Computed values

Calculations on monoclinic Na2Mg3H8 (No. 12) with r2SCAN with spin–orbit coupling yield an energy separation of the spin-split valence bands of 0.00 meV, a coefficient α of the SOC-induced valence-band spin splitting of 0.00 eV Å, a spin-orbit-induced spin splitting in the conduction band of 0.00 meV and a spin-splitting parameter α of the conduction band of 0.00 eV Å.